Computed values

DFT (PBEsol) predicts that the (1 0 0) face of PtGaS (P21, #4) (11.0 Å thick layer) (remark: doubtful: the gap is so narrow that the bands may be crossed or inverted) has a theoretical E_g^dir of 0.376 eV.
DFT (PBEsol) predicts that a neutral O interstitial in Hf3CrAl2C2 (P3m1) (32-atom cell) has a near-Fermi-level density of states (DOS, window half-width ≈ 0.4 eV) of 0.437 states/eV per atom, a spin polarisation of the electronic states near the Fermi level of 3.90 %, a total spin moment per cell of 4.103 Bohr magnetons and a largest single-site spin moment (m_max) of 1.122 Bohr magnetons.
PET-OMat-S (machine-learned potential) gives Mn2CoNi (I-4m2) a formation energy from the elements of 0.01 eV atom⁻¹.
DD-r2SCANH predicts that Sr on the Ba site in Ba2CaAl2P4 (C2/m, #12) (25% Sr doping) has a theoretical maximum gap around the Fermi energy of 1.306 eV and a theoretical HOMO-LUMO gap of 1.306 eV.
MACE-MPA-0 (machine-learned potential) gives a neutral vacancy on the Zn sublattice in Sc2Zn3Al (P63/mmc, #194) (36-atom supercell, referenced to the pure elements) a defect formation energy of 1.46 eV.
LDA+U gives NaUO4 (R-3m, #166) a near-Fermi-level density of states (DOS, window half-width ≈ 0.4 eV) of 0.349 states/eV per atom.
PET-OMAD-S (machine-learned potential) gives Sc on the Pt site in A15 Nb3Pt (Pm-3n, #223) (1 out of 8) a substitution energy E_sub of 2.22 eV.
SOGGA gives Sn substituting for In (site 5 of 6) in In6PAs2Sb3 (P1) (1 in 12) (remark: doubtful) a substitution energy E_sub of 0.36 eV.
r2SCAN+rVV10 gives a neutral Se-on-Te antisite defect (site 1 of 4) in Mo2VSe2Te4 (P3m1, #156) (36-atom simulation cell) a mean radial displacement of the defect's first coordination shell (positive outward) of -0.052 Å and a maximum host-atom displacement Δr_max of 0.052 Å.
HSE12+SOC gives the (1 0 0) face of ScZr2In3 (Cmmm, #65) (8.8 Å thick layer) (remark: doubtful: it includes the strain energy of another functional's geometry) a surface energy γ of 1.29 J/m2.
r2SCAN meta-GGA predicts that Sr on the K site in K2Pt (Fm-3m, #225) (1 out of 16) has a substitution energy E_sub of -0.88 eV.
rVV10 predicts that Au on the Mg site in trirutile-type MgBi2O6 (1 out of 4) has a largest single-site spin moment (m_max) of 0.397 Bohr magnetons.
HSE06 hybrid DFT predicts that Sr2TiMnSe6 (P-3m1, #164) (remark: doubtful: it includes the strain energy of another functional's geometry) has a formation energy from the elements of -1.28 eV atom⁻¹.
DFT-LDA gives Ta3V2Ni (Cmmm, #65) (remark: doubtful: it includes the strain energy of another functional's geometry) a mixing energy relative to V5Ni and Ta5Ni in the Cmmm structure of -8.898 meV per atom.
HSE06 hybrid DFT predicts that a neutral N vacancy (site 3 of 4) in Sc6AlN7 (C2/m) (42-atom cell) has a theoretical maximum gap around the Fermi energy of 0.883 eV and a theoretical HOMO-LUMO gap of 0.000 eV.
rev-vdW-DF2 gives a nanosheet of NbBSe (R-3m, #166) (1-layer-thick film) a formation energy from the elements of -0.83 eV atom⁻¹.